{"formula": "As vacancy in the interfacial region between Al2O3 and the In-terminated InAs(001) substrate", "case": "at 5.1 Å into InAs off interface 1, the cation-terminated InAs (001) upper face bordering Al2O3, with bonds to 4 In", "xc": "DFT-HSE06", "remark": "one site in one model; one charge is only metastable; this method missed its lab check", "ε(-1/-2) − E_VBM, InAs [eV]": 1.11, "CTL (-1/-2) depth below the InAs CBM [eV]": -0.87, "(-1/-2) charge transition level above the VBM of amorphous Al2O3 [eV]": 3.47, "CTL (-1/-2) depth below the a-Al2O3 CBM [eV]": 1.97}